[LAK on r2SCAN geometries] amorphous InGaZnO4 quenched at 3 K/ps, O atom (bonded to 2 In, 1 Ga and 1 Zn; 2.70 Å from the defect) at interstitial H (charge -1; as H on metal; nearest metals Ga at 1.7 Å, Zn at 1.8 Å, Ga at 2.5 Å, In at 2.9 Å and In at 3.2 Å) (remark: such values missed their lab check; a learned potential made the glass; usually not the lowest form at this charge): quadrupole coupling C_Q of ¹⁷O = 1.68 MHz
[HSE06 on r2SCAN geometries] amorphous In-Ga-Zn oxide (In:Ga:Zn = 4:1:1), O atom (bonded to 2 In and 1 Ga at 1.88 to 2.13 Å), defect-free, quenched sample 1 (remark: such values missed their lab check; a learned potential made the glass): quadrupole coupling C_Q of ¹⁷O = 4.81 MHz